First-principles data

Formula  Symmetry  Case  measured  Theory  Remark  Formation energy per atom [eV per atom]
K3NaCl8F4  I4/mmm  -  -  r2SCAN  -  -1.51
NbWRu2Ni4Si10  C2  -  -  PBEsol  -  -0.37
Gd2Si2O7  C2/m, no. 12  -  -  MS1  -  -3.29
AgAu4AlSn2  Pmm2, no. 25  -  -  SG4  -  -0.10
BaMgAg2P2O8  P-3, no. 147  -  -  PBEsol  -  -2.20
ordered AlP0.5Sb0.5  P3m1, no. 156  -  -  PET-MAD-S 1.6 (machine-learned potential)  -  -0.40
GaPd6Te  P4/mmm, no. 123  -  -  r2SCAN  -  -0.33
GaSbSe  Cm, no. 8  -  -  r²SCAN+rVV10  -  -0.42
Ag4ZrTe4  I-42m  -  -  vdW-DF-C09  doubtful: it includes the strain energy of another functional's geometry  -0.16
CdSn2Se3  Immm, no. 71  -  -  SOGGA  -  -0.44
Sb4As2SeS2  P1, no. 1  ordered, space group P1  -  PET-OMAD-S (machine-learned potential)  -  -0.09
ordered Ba0.5Sr0.5CuSF  P4mm, no. 99  -  -  SevenNet-0 (machine-learned potential)  -  -2.05
NiAg7  I4/mmm, no. 139  -  -  PBEsol  -  0.09
C10H12Cl2AgN4O2  P-1, no. 2  -  -  r²SCAN+D3(BJ)  -  -0.20
LiMgPdSn  P4222, no. 93  -  -  r2SCAN  -  -0.53
LuGa3C3  Cc, no. 9  -  -  AM05  doubtful: it includes the strain energy of another functional's geometry  0.33
Pb2ScBiO6  Fm-3m, no. 225  -  -  HSE06  -  -1.59
Sc8Se3  R-3m, no. 166  -  -  r²SCAN+rVV10  -  -0.90
PbMgPF  P4/nmm, no. 129  -  -  LDA  -  -1.15
CsCl-type LaSb  Pm-3m  -  LaSb (NaCl type, Fm-3m): formation enthalpy = -70.8 kcal/mol, or -1.54 eV/atom  SCAN+rVV10  -  -1.12
Ba4Sr6PdAu  Pmmm, no. 47  -  -  BEEF-vdW  doubtful: it includes the strain energy of another functional's geometry  -0.25
PdAu2In4  R-3m, no. 166  -  -  r2SCAN  -  -0.35
Cd2Zn5Te7  R3m, no. 160  -  -  optB88-vdW  doubtful: it includes the strain energy of another functional's geometry  -0.35
KRhSe2  R-3m, no. 166  -  -  r2SCAN  -  -0.87